Calculated properties

crystal; case; theory; remark; result
low-density a-InGaZnO4 (ρ = 5.24 g/cm³); "O atom (bonded to 2 Ga and 1 Zn; 3.49 Å from the defect) at an O vacancy (charge +2; the missing O was bonded to 1 In, 1 Ga and 1 Zn; nearest metals In at 2.6 Å, Zn at 2.9 Å and Zn at 3.4 Å)"; r²SCAN; "such values missed their lab check; a learned potential made the glass; includes a lasting rearrangement of the glass"; "quadrupole coupling C_Q of ¹⁷O 5.91 MHz; field-gradient asymmetry η 0.14"
α-cristobalite SiO2(101) with 4.9 single silanols per nm²; "reaction O-Mo(NtBu)2(NMe2)* + NH3 → O-Mo(NtBu)2(NH2)* + HNMe2 (co-reactant's ligand exchange; following O-H* + Mo(NtBu)2(NMe2)2 → O-Mo(NtBu)2(NMe2)* + HNMe2; the grafted Mo is bonded to one O of the surface), 1.63 nm² cell"; transition-state theory on RPBE//r2SCAN+rVV10; "r2SCAN+rVV10 missed its lab check on barriers; a higher saddle may lie on the way; a lower path may exist"; "log10 of the rate of crossing the barrier in s⁻¹ (from the gas at 1 Torr, per free site, 100 °C) -15.7; log10 of the rate of crossing the barrier in s⁻¹ (from the gas at 1 Torr, per free site, 200 °C) -12.0; log10 of the rate of crossing the barrier in s⁻¹ (from the gas at 1 Torr, per free site, 300 °C) -9.6; log10 of the rate of crossing the barrier in s⁻¹ (from the gas at 1 Torr, per free site, 400 °C) -7.8; log10 of the rate constant of crossing the barrier in s⁻¹ (from the adsorbed state, 100 °C) -8.5; log10 of the rate constant of crossing the barrier in s⁻¹ (from the adsorbed state, 200 °C) -4.2"